Simulation summary

At the DFT (r2SCAN) level, Zn at the Rh(111)/TaN(0001) coincidence interface with N-terminated WC-type TaN (most stable solute position, Γ = 1/1.00 atoms/nm², 16:13 interface supercell, twisted by 13.9°, TaN lattice strained 1.5% and 1.5%) (remark: an idealized interface, with no sites tried inside the TaN) shows a shortest Zn-N distance from the solute of 2.34 Å, a shortest Zn-Rh distance from the solute of 2.59 Å, a Bader charge of the Zn solute of 0.68 e and a Voronoi volume of the Zn solute of 13.1 Å³.